First-principles data

Formula & Space group & Functional & Remark & ω$_{max}$(Γ) [cm⁻¹] \\
\hline
Pd$_{5}$Se$_{2}$ & C2/c & GGA-PBEsol & without LO-TO splitting & 225 \\
BaPdNiZn & R3m & SevenNet-0 (machine-learned potential) & without LO-TO splitting & 193 \\
Nb2PtAl3 & P63/mmc & GGA-PBEsol & without LO-TO splitting & 533 \\
Pd$_{8}$Ga$_{2}$Ge & Immm & GGA-PBEsol & without LO-TO splitting & 235 \\
Sc2SbS & Pnma & PET-MAD-S 1.6 (machine-learned potential) & without LO-TO splitting & 335 \\
ZrRhCuIn & F$\bar{4}$3m & GGA-PBEsol & without LO-TO splitting & 189 \\
FeRhPd & P4/nmm & GGA-PBEsol & without LO-TO splitting & 265 \\
CrMnRuAs & F$\bar{4}$3m & GGA-PBEsol & doubtful; without LO-TO splitting & 248 \\
Ti3Cu4Si2 & P-62m & GGA-PBEsol & without LO-TO splitting & 389 \\
ordered Mg$_{0.2}$Zn$_{0.8}$O & Immm & SevenNet-l3i5 (machine-learned potential) & without LO-TO splitting & 501 \\
La$_{6}$In$_{2}$N & Fm$\bar{3}$m & GGA-PBEsol & without LO-TO splitting & 317 \\
Hf$_{5}$SSe$_{8}$Te & Cm & rVV10 & without LO-TO splitting & 272 \\
FeCo$_{8}$Ni$_{3}$ & P$\bar{3}$1m & PET-OMat-S (machine-learned potential) & without LO-TO splitting & 274 \\
AgBrCl & Cm & rVV10 & without LO-TO splitting & 221 \\
CsMo$_{3}$Te$_{3}$ & P6$_{3}$/m & GGA-PBEsol & without LO-TO splitting & 272 \\
PtCu$_{4}$ & I4/m & GGA-PBEsol & without LO-TO splitting & 228 \\
MgSc$_{2}$Hf & P4/mmm & GGA-PBEsol & without LO-TO splitting & 242 \\
Ag$_{5}$Cu$_{4}$ & Fmm2 & EAM (force field) & without LO-TO splitting & 208 \\
V$_{4}$CrCo & P4/mmm & GGA-PBEsol & without LO-TO splitting & 326 \\
Ag3Cd2BiO6 & C2/m & GGA-PBEsol & without LO-TO splitting & 556 \\
HfVO$_{4}$ & C2/m & GGA-PBEsol & without LO-TO splitting & 871 \\
MoCo8 & I4/mmm & GGA-PBEsol & without LO-TO splitting & 286 \\
CaNiGa$_{4}$ & Pmma & GGA-PBEsol & without LO-TO splitting & 322 \\
Sr$_{2}$TaO$_{4}$ & I4/mmm & MACE-MPA-0 (machine-learned potential) & without LO-TO splitting & 571 \\
Ti$_{4}$CrN$_{5}$ & I4/mmm & GGA-PBEsol & not the ground state; without LO-TO splitting & 615 \\
SrFeO6I & P312 & PET-OMat-S (machine-learned potential) & not the ground state; without LO-TO splitting & 663 \\
MgLaRhSi$_{2}$ & I$\bar{4}$m2 & PET-OMat-S (machine-learned potential) & without LO-TO splitting & 362 \\
Sc$_{4}$AgCu$_{2}$Ga & R$\bar{3}$m & PET-MAD-S 1.6 (machine-learned potential) & without LO-TO splitting & 226 \\
In4AlP4Sb & Imm2 & PET-OMat-S (machine-learned potential) & without LO-TO splitting & 379 \\
Ru$_{3}$Co$_{2}$Ni$_{2}$ & R$\bar{3}$m & GGA-PBEsol & without LO-TO splitting & 277 \\
WSnF$_{5}$ & C2/c & GGA-PBEsol & without LO-TO splitting & 548 \\
Mg$_{3}$Y$_{4}$Ru$_{2}$ & P2/m & GGA-PBEsol & without LO-TO splitting & 250 \\